grain-boundary diffusion of Si along the (10-13)[1-210] symmetric tilt boundary of hcp Ru was studied in RPBE (remark: the same calculation in r2SCAN missed its lab check), where its migration energy of the substitutional silicon–ruthenium vacancy complex along [1-210] equals 1.20 eV, its migration energy of the substitutional silicon–ruthenium vacancy complex along [30-3-2] equals 2.49 eV, its Si interstitial(cy) migration barrier along [1-210] equals 2.62 eV and its Si interstitial(cy) migration barrier along [30-3-2] equals 3.63 eV.